When silver diffusion by exchange with a vacancy in cubic Al (space group Fm-3m) (substitutional on the Al site, paired with V_Al) is calculated with DFT-r2SCAN, the m_Ag, lowest-energy state is 0 Bohr magnetons, the defect relaxation volume in the ground state is -2.8 Å3 and the nearest silver-aluminum separation in the lowest-energy state is 2.80 Å.